First-principles data

| compound | space group | functional | result |
|---|---|---|---|
| NiCu3Mg2 | P-3m1 | PET-OMat-S (machine-learned potential) | shear modulus (Hill average) 21.75 GPa; Young's modulus (Hill average) 60.18 GPa; elastic constant C11 132.0 GPa; elastic constant C12 58.24 GPa; elastic constant C13 54.52 GPa; elastic constant C33 182.8 GPa |
| TaSi2C3 | P3m1 | MACE-MPA-0 (machine-learned potential) | shear modulus (Hill average) 89.62 GPa; Young's modulus (Hill average) 232.5 GPa; elastic constant C11 329.2 GPa; elastic constant C12 125.0 GPa; elastic constant C13 112.7 GPa; elastic constant C33 360.0 GPa |
| TiZrGe | Ima2 | MACE-MPA-0 (machine-learned potential) | shear modulus (Hill average) 60.85 GPa; Young's modulus (Hill average) 154.5 GPa; Poisson's ratio (Hill average) 0.269; longitudinal speed of sound in a polycrystal 5.473 km/s; transverse speed of sound in a polycrystal 3.075 km/s; elastic Debye temperature 387.2 K |
| CaAg2GeS4 | I222 | PET-OMat-S (machine-learned potential) | shear modulus (Hill average) 9.90 GPa; Young's modulus (Hill average) 26.77 GPa; Poisson's ratio (Hill average) 0.352; longitudinal speed of sound in a polycrystal 3.231 km/s; transverse speed of sound in a polycrystal 1.542 km/s; elastic Debye temperature 182.2 K |
| TiTaNbC3 | P-3m1 | PET-OMat-S (machine-learned potential) | shear modulus (Hill average) 177.3 GPa; Young's modulus (Hill average) 438.9 GPa; elastic constant C11 512.0 GPa; elastic constant C12 156.3 GPa; elastic constant C13 174.4 GPa; elastic constant C33 474.8 GPa |
| Ba3SiO5 | P-43m | MACE-MPA-0 (machine-learned potential) | shear modulus (Hill average) 30.09 GPa; Young's modulus (Hill average) 78.98 GPa; elastic constant C11 101.4 GPa; elastic constant C12 54.59 GPa; elastic constant C44 35.61 GPa; Poisson's ratio (Hill average) 0.312 |
| Sn4TeSeS6 | R3m | DFT-PBEsol | shear modulus (Hill average) 23.04 GPa; Young's modulus (Hill average) 57.64 GPa; highest zone-centre vibration of the computed cell 299.0 cm⁻¹; energy of mixing from Sn2SeS3 and Sn2TeS3 in the R-3m structure 3.326 meV/atom; Poisson's ratio (Hill average) 0.251; longitudinal speed of sound in a polycrystal 3.766 km/s |
| La6Te4SO | C2/m | MACE-MPA-0 (machine-learned potential) | shear modulus (Hill average) 27.25 GPa; Young's modulus (Hill average) 70.71 GPa; highest zone-centre vibration of the computed cell 220.9 cm⁻¹; energy of mixing from La3Te2S and La3Te2O in the P-3m1 structure 4.401 meV/atom; Poisson's ratio (Hill average) 0.297; longitudinal speed of sound in a polycrystal 3.786 km/s |
| BaBeSbH | P3m1 | PET-OMat-S (machine-learned potential) | shear modulus (Hill average) 34.41 GPa; Young's modulus (Hill average) 82.24 GPa; elastic constant C11 98.61 GPa; elastic constant C12 21.79 GPa; elastic constant C13 22.80 GPa; elastic constant C33 75.01 GPa |
| Rb3SO4F | P-43m | DFT-PBEsol | shear modulus (Hill average) 15.39 GPa; Young's modulus (Hill average) 39.49 GPa; elastic constant C11 48.66 GPa; elastic constant C12 21.22 GPa; elastic constant C44 16.61 GPa |
| Be2TeS | P2/m | MACE-MPA-0+D3(BJ) (machine-learned potential) | shear modulus (Hill average) 24.15 GPa; Young's modulus (Hill average) 58.80 GPa; highest zone-centre vibration of the computed cell 579.9 cm⁻¹; energy of mixing from BeTe and BeS in the R-3m structure 34.25 meV/atom; Poisson's ratio (Hill average) 0.217 |
| Ir5CuAl4 | P4/mmm | PET-OMat-S (machine-learned potential) | shear modulus (Hill average) 115.0 GPa; Young's modulus (Hill average) 294.4 GPa; elastic constant C11 360.7 GPa; elastic constant C12 159.5 GPa; elastic constant C13 154.4 GPa; elastic constant C33 350.3 GPa |
| Sc2H2O2SeS | Pm | SevenNet-0 (machine-learned potential) | shear modulus (Hill average) 17.70 GPa; Young's modulus (Hill average) 48.23 GPa; Poisson's ratio (Hill average) 0.363; longitudinal speed of sound in a polycrystal 5.173 km/s; transverse speed of sound in a polycrystal 2.400 km/s; elastic Debye temperature 320.2 K |
| Na6S2Se | I4/mmm | PET-OMat-S (machine-learned potential) | shear modulus (Hill average) 14.57 GPa; Young's modulus (Hill average) 36.37 GPa; elastic constant C11 43.04 GPa; elastic constant C12 14.43 GPa; elastic constant C13 13.83 GPa; elastic constant C33 46.17 GPa |
| In2PSb | R3m | MACE-MPA-0 (machine-learned potential) | shear modulus (Hill average) 18.27 GPa; Young's modulus (Hill average) 48.64 GPa; elastic constant C11 80.55 GPa; elastic constant C12 36.45 GPa; elastic constant C13 30.98 GPa; elastic constant C33 74.40 GPa |
| Nb4VCrC2N4 | Cm | PET-OMat-S (machine-learned potential) | shear modulus (Hill average) 184.5 GPa; Young's modulus (Hill average) 460.7 GPa; highest zone-centre vibration of the computed cell 686.0 cm⁻¹; energy of mixing from Nb2VCN2 and Nb2CrCN2 in the Amm2 structure -2.657 meV/atom; Poisson's ratio (Hill average) 0.248; longitudinal speed of sound in a polycrystal 8.647 km/s |